Q: What does r2SCAN ΔSCF on r2SCAN+rVV10 geometries give for a surface Al atom (bonded to 5 O; 1.3 Å below the adsorbate-free surface's top heavy atom) beside the adsorbed product of the step OH* + CF3COOH → O2CCF3* + H2O on hydroxylated α-Al2O3(0001), with 15.3 bridging OH per nm² (coverage 0.73 per nm²) (remark: its lab check passed, but had no case like this; the product may have lower forms)?
A: The Al 2p3/2 binding energy shift relative to the substrate peak is 0.40 eV, the Al 2p3/2 BE shift from the substrate line (initial-state part only) is 0.22 eV and the final-state relaxation term in BE(Al 2p3/2) − BE(substrate Al 2p3/2) is 0.18 eV.